Formula & Space group & Theory & Remark & Orientationally averaged effective hole mass (harmonic average) [m_0] \\
\hline
BaSrF4 & R-3m & optB88-vdW & doubtful & 3.863 \\